Calculated properties

Q: What does DFT (PBEsol) give for MgCdGeSiO6 (space group R3) (+1.5% biaxial strain in the (0001) plane)?
A: The reciprocal of the direction-averaged inverse hole effective mass is 2.052 m0, the strain-induced change in total energy is 5.982 meV atom⁻¹ and the average of the two in-plane principal stresses (tension taken as positive) is 6.531 GPa.